Simulation summary

monoclinic Ti8C3N2 (C2/m) was studied in GGA-PBEsol, where its V/N equals 11.8 Å³/atom. Within GGA-PBEsol, monoclinic Mn4CoFe (P21/m) (remark: doubtful) is found to have a V/N of 10.5 Å³/atom. BaTa2O6 (P-31m) was studied in r²SCAN, where its V/N equals 15.7 Å³/atom. Within GGA-PBEsol, Fe6Sn (C2/m) is found to have a V/N of 12.3 Å³/atom.